Computed values

HSE06 hybrid DFT run on Ba(BF4)3 in P63/m finished: calculated band gap = 0.00 eV
r2SCAN meta-GGA run on Ca3CuAl3Sn2 in P-62m finished: permittivity at 633 nm (ε1) = -1.9, permittivity at 633 nm (ε2) = 24
r2SCAN meta-GGA run on Zr4Co7Ga6 in Im-3m finished: field gradient Vzz (Zr) = 10.6 ×10²¹ V/m², field gradient's asymmetry (Zr) = 0.15, quadrupole coupling size (Zr) = 45.1 MHz, highest NQR line (Zr) = 13.5 MHz, field gradient Vzz (Ga) = 3.60 ×10²¹ V/m², field gradient's asymmetry (Ga) = 0.04
r2SCAN meta-GGA run on LaGe5 in Immm finished: elastic constant (C11) = 127 GPa, elastic constant (C12) = 38.6 GPa, elastic constant (C13) = 55.0 GPa, elastic constant (C22) = 177 GPa, elastic constant (C23) = 34.3 GPa, elastic constant (C33) = 112 GPa
r2SCAN meta-GGA run on Sc3Pd2Ga3 in P-62m finished: states at the Fermi level per eV per atom of its element (Sc 3d) = 0.77, states at the Fermi level per eV per atom of its element (Pd 4d) = 0.13, states at the Fermi level per eV per atom of its element (Ga 4s) = 0.042, states at the Fermi level per eV per atom of its element (Ga 4p) = 0.42
r2SCAN+U run on Ni5(Se2O5)2(HSeO3)2Cl4 in C2/c finished: effective density of valence states at 300 K = 2.6e+20 per cm³, distance to the next valence band of its spin = 0.00 eV, distance to the valence top of the other spin = 0.22 eV
r2SCAN+rVV10 run on Ba4SrLa3Te8 in R-3m finished: mean Bader charge (Ba) = 1.31 e, mean Bader charge (Sr) = 1.45 e, mean Bader charge (La) = 1.62 e, mean Bader charge (Te) = -1.44 e
r2SCAN meta-GGA run on LaZrGa in P4/nmm finished: nearest neighbours (Zr–Ga) = 2.89 Å, nearest neighbours (La–Ga) = 3.28 Å